Computed values

When the (010) HfZr2TiN4 surface (space group C2/m, monoclinic) (7.9 Å thick film) is calculated with HSE06, the work function is 3.08 eV.

We ran HSE06 on the (010) ordered NbW0.5Mo1.5 surface (space group Cmmm, orthorhombic) (6.7 Å thick film) and found that its work function is 4.74 eV.

When the (100) InGa2N2As surface (space group Imm2, orthorhombic) (6.9 Å thick film) is calculated with PBEsol (remark: doubtful), the work function is 4.40 eV.

When the (110) Ti2TaMn3 surface (space group P4/mmm, tetragonal) (4.2 Å thick film) is calculated with PBEsol, the work function is 4.23 eV.

We ran N12 on a (101) film of Zr5Ga3 (about 7 Å thick, with Si for the outermost Ga) and found that its work function is 3.35 eV.

When the (100) Hf4Rh3Zn surface (space group I4/mmm, tetragonal) (6.9 Å thick film) is calculated with PBEsol (remark: doubtful: the cells may differ in a second way, such as a distortion that only some of them made, so their differences needn't come from the stated change), the work function is 4.21 eV.

When the (100) Zr4Ag3 surface (space group I4/mmm, tetragonal) (8.4 Å thick film) is calculated with HSE06, the work function is 3.31 eV.

We ran LDA on the (110) Sc8AgGa2 surface (space group C2/m, monoclinic) (8.9 Å thick film) and found that its work function is 3.35 eV.

We ran r2SCAN+SOC on the (101) BaSr4Zn surface (space group P4/mmm, tetragonal) (11.6 Å thick film) and found that its work function is 2.51 eV.

We ran LDA on the (10-10) Zr3Co2PdAl3 surface (space group P-62m, hexagonal) (12.0 Å thick film) and found that its work function is 4.01 eV.

When the (110) Mn4Co3Ni surface (space group P4/mmm, tetragonal) (6.0 Å thick film) is calculated with PBEsol, the work function is 4.78 eV.

When the (100) YPd3Au4 surface (space group Immm, orthorhombic) (5.9 Å thick film) is calculated with r²SCAN, the work function is 4.62 eV.

When the (10-10) surface of AuIn (space group P63/mmc) (7.4 Å film) is calculated with PBEsol, the work function is 4.01 eV.

We ran MS0 on the (001) surface of HfZr2CN2 (space group I4/mmm) (13.8 Å film) (remark: doubtful) and found that its work function is 2.02 eV.

When the (10-10) surface of Zr8NO2 (space group P-3m1) (17.5 Å film) is calculated with PBEsol, the work function is 3.19 eV.

When the (10-10) Y3PdAl5 surface (space group P-62m, hexagonal) (6.0 Å thick film) is calculated with HSE06, the work function is 3.21 eV.

When the (100) Pt3In surface (space group I4/mmm, tetragonal) (6.1 Å thick film) is calculated with HSE06 (remark: doubtful), the work function is 5.08 eV.

We ran SG4 on a (001) thin film of Zr2ZnC (film thickness ~9 Å, plane indexed on the ordered lattice, Hg replacing the outermost Zn atoms) and found that its work function is 3.86 eV.

We ran HSE03+SOC on the (100) Nb2W2Mo3 surface (space group C2/m, monoclinic) (9.9 Å thick film) and found that its work function is 3.92 eV.

When a (100) thin film of TiMo2Al2 (film thickness ~10 Å, plane indexed on the ordered lattice, Ge replacing the outermost Al atoms) is calculated with HISS, the work function is 4.33 eV.

We ran r2SCAN+SOC on the (100) YScAs surface (space group P4/nmm, tetragonal) (12.2 Å thick film) and found that its work function is 3.41 eV.

When the (10-10) La6In2Sb surface (space group P-62m, hexagonal) (7.5 Å thick film) is calculated with HSE06, the work function is 3.09 eV.

We ran HISS on the (110) Y3Cu4Zn2 surface (space group C2/m, monoclinic) (15.5 Å thick film) and found that its work function is 3.54 eV.

When the (110) Hf2Au3 surface (space group I4/mmm, tetragonal) (9.8 Å thick film) is calculated with PBEsol, the work function is 4.48 eV.